Computed values

We ran r2SCAN+rVV10 on a surface Cu atom (bonded to 9 Cu, and to S of the adsorbate; 0.1 Å above the adsorbate-free surface's top heavy atom) beside intact adsorbed H2S on bare Cu(111) (coverage 1.14 per nm²) and found that its shortest bond length Cu-Cu is 2.54 Å, its longest bond length Cu-Cu is 2.58 Å and its bond length Cu-S (to the adsorbate) is 2.36 Å.